Computed values

## NaScMnCl6 (P312)
r2SCAN+rVV10 results
formation energy: -2.17 eV/atom

## InSbTeO6 (P312)
MACE-MPA-0 (machine-learned potential) results
lowest zone-center optical phonon frequency (negative if imaginary): 60.48 cm-1

## HfNb3Si2C6 (P3m1), in the HfTi3Si2C6 lattice
MACE-MPA-0 (machine-learned potential) results
lowest zone-center optical phonon frequency (negative if imaginary): 37.98 cm-1

## AuAlSe2 (P-4m2)
r2SCAN+rVV10 results
remark: doubtful: the gap is so narrow that the bands may be inverted
average electron effective mass: 0.07 m0

## Sr2NBr (R3m)
PBEsol results
C33: 100.0 GPa
C44: 22.18 GPa
ν (Hill average): 0.263
speed of sound (longitudinal, polycrystalline): 4.274 km s⁻¹
shear sound speed (polycrystalline): 2.423 km s⁻¹
Debye temperature from elastic constants: 278.8 K

## PtO2 (P6_3mc), (0001)-plane biaxial strain: -2%
LDA results
cell volume per atom: 10.9 A^3/atom

## ordered Cs0.5Na0.5ZnSb (P-3m1)
HSE06 results
theoretical minimum vertical band gap: 1.256 eV
mh* (harmonic average over directions): 0.148 m0
Hill shear modulus: 18.68 GPa
Young's modulus (Voigt–Reuss–Hill average): 45.33 GPa
C11: 85.95 GPa
C12: 24.29 GPa

## Eu4O4SeS (C2/m)
SevenNet-l3i5 (machine-learned potential) results
cell volume per atom: 18.8 A^3/atom

## LaAu5 (P4/mmm)
r2SCAN results
density ρ: 15.11 g/cm^3
mean nearest-neighbour (NN) spacing: 2.900 Å
lattice parameter a: 3.608 Å
c lattice constant: 9.489 Å
La-site bond length averaged over the 10 nearest neighbours: 3.211 Å

## La2Al3Ge (P-6m2)
PBEsol results
formation energy: -0.58 eV/atom

## LiHfIrSi (F-43m)
PET-MAD-S 1.6+D3(BJ) (machine-learned potential) results
formation energy: -0.77 eV/atom

## Ag2ZnSiSTe3 (Cm)
HSE06 results
average electron effective mass: 0.14 m0

## D019 MoIr3, (0001)-plane biaxial strain: +1.5%, cell clamped out of plane
r2SCAN results
D(E) averaged from about 0.2 eV below to about 0.2 eV above EF: 0.604 states/eV per atom
strain-induced change in total energy: 16.26 meV/atom
mean in-plane stress σ∥ (positive = tensile): 11.65 GPa

## Ba2Te2SeS (P1), +2.4% biaxial strain in the (001) plane, other dimensions held
PBEsol results
strain-induced change in total energy: 9.995 meV/atom
mean in-plane stress σ∥ (positive = tensile): 1.750 GPa

## GaAl2P3 (Imm2)
B3LYP results
theoretical minimum vertical band gap: 3.273 eV

## SrLaAuS3 (Cmcm), in the SrYAuS3 lattice
PBEsol results
lowest zone-center optical phonon frequency (negative if imaginary): 47.41 cm-1